According to HSE06 on r2SCAN geometries, an O atom (neighbours Ga at 1.82 Å (which has 3 O), Ga at 1.85 Å (4 O), Zn at 1.97 Å (4 O); 2.85 Å from the defect) at an O vacancy (charge +1; the missing O was bonded to 1 In, 1 Ga and 1 Zn; nearest metals Ga at 1.7 Å, Zn at 2.1 Å, In at 2.4 Å, Zn at 3.0 Å and Ga at 3.5 Å) in amorphous InGaZnO4 (remark: not checked against measurements; a learned potential made the glass; this form is never the stable one in HSE06) has an oxygen-17 isotropic hyperfine coupling (HFC) of -40.7 MHz, a principal ¹⁷O hyperfine coupling constant of smallest magnitude of -30.7 MHz, an intermediate-magnitude ¹⁷O A-tensor principal component of -31.3 MHz and a principal ¹⁷O hyperfine coupling constant of largest magnitude of -60.0 MHz.